Compound; Space group; Case; Functional; Remark; Result
Ca2Pt2Ga; P-1; Al dopant on a Ga site, 1 of 6 replaced; HSE06; -; D(E) averaged from about 0.4 eV below to about 0.4 eV above EF 0.279 states/eV per atom
Ti2Ga5; P4/mbm; neutral antisite Ti on the Ga sublattice (site 1 of 2), 42-atom supercell; r2SCAN; -; D(E) averaged from about 0.4 eV below to about 0.4 eV above EF 0.550 states/eV per atom
Cu3Al; Pm-3n; Ge dopant on an Al site, 1 of 8 replaced; PBEsol; -; D(E) averaged from about 0.4 eV below to about 0.4 eV above EF 0.247 states/eV per atom
Mn3Si; Fm-3m; Zn substituting for Si, 1 in 8; r2SCAN; doubtful: the cells may be in different spin or electronic states, so their differences needn't come from the stated change; "D(E) averaged from about 0.4 eV below to about 0.4 eV above EF 0.544 states/eV per atom; spin polarisation in the vicinity of the Fermi level 93.93 %; total magnetic moment per cell 6 μ_B; largest atomic spin magnetic moment 3.319 μ_B"